Simulation summary

TM gives Nb_{Hf} (10-fold site) in Hf3In4 [P4/mbm] (1-in-12 replacement) a density of electronic states g(E) within roughly 0.4 eV on either side of the Fermi level of 0.725 states/eV per atom.
r2SCAN+rVV10 predicts that As_{Te} (site 2 of 3) in molybdenum ditelluride (MoTe2) [P-6m2] (doped with 4.17% arsenic) (remark: doubtful) has a net spin magnetization integrated over the cell of 1 Bohr magnetons.
PBEsol gives Cs2MoF5 [P4/mmm] a largest single-site spin moment (m_max) of 2.356 Bohr magnetons.
vdW-DF3-opt1 predicts that a neutral Al-on-Ta antisite (site 2 of 2) in Ta2MoAlN2 [P21/m] (24-atom cell, from the pure elements) (remark: doubtful: it includes the strain energy of another functional's geometry) has a formation energy E_f of 0.19 eV.
HSE06+D3(BJ) gives a sheet of GeP [P-3m1] (1 layer) an electron affinity of 4.22 eV.
GW (G0W0@PBEsol) predicts that Cs3ClBr2 [P-3m1] has a calculated widest DOS gap near the Fermi level E_F of 6.741 eV and a calculated occupied-unoccupied gap of 6.741 eV.
r²SCAN predicts that Ge_{Ga} (site 3 of 4) in CdGa5Al5O16 [Cm] (1-in-5 replacement) has a lattice parameter a of 10.17 Å, a lattice parameter b of 5.856 Å, a cell length c of 9.938 Å, a ⟨d_NN⟩ (dopant site, 6-fold coordination) of 2.118 Å and a relative change in volume per atom of 1.737 %.
r²SCAN gives neutral V_{Sn} (site 5 of 5) in Mg3Sn5O8 [Pm] (32-atom supercell, elemental reference states) (remark: doubtful: it includes the strain energy of another functional's geometry) a formation energy E_f of 1.70 eV.
r2SCAN+rVV10 predicts that a freestanding sheet of W4SnS10 [Cm] (1-layer-thick film) has an ionization potential of 5.72 eV.
r²SCAN gives a (110)-oriented wurtzite-stannite copper cadmium germanium selenide surface (10.4 Å thick film) an electron affinity of 3.97 eV.
vdW-DF-cx predicts that a (100)-oriented LaRuIrGa2 surface [I-4m2] (8.7 Å thick film) has a density of electronic states g(E) within roughly 0.2 eV on either side of the Fermi level of 0.744 states/eV per atom.
r²SCAN predicts that Ta_{V} (site 2 of 3) in V3SnO8 [P2] (1-in-6 replacement) has a density of electronic states g(E) within roughly 0.4 eV on either side of the Fermi level of 0.241 states/eV per atom, a spin polarization around the Fermi energy of 99.89 %, a net spin magnetization integrated over the cell of 6 Bohr magnetons and a largest single-site spin moment (m_max) of 1.386 Bohr magnetons.
r²SCAN gives a neutral Cr-on-Zr antisite (site 3 of 3) in Zr6CrN7 [R-3m] (42-atom cell, from the pure elements) a formation energy E_f of 2.94 eV.
SevenNet-0 (machine-learned potential) predicts that CsPbTlBr6 [P312] has a formation energy per atom of -1.09 eV per atom.
HSE06 gives neutral Zn_{Rh} in MgY3Ir2RhZn2 [Amm2] (36-atom supercell, elemental reference states) (remark: doubtful: it includes the strain energy of another functional's geometry) a formation energy E_f of 1.71 eV.
r2SCAN+SOC predicts that neutral V_{Nb} in Nb3Zn [Pm-3n] (32-atom host supercell) has a density of electronic states g(E) within roughly 0.4 eV on either side of the Fermi level of 1.076 states/eV per atom.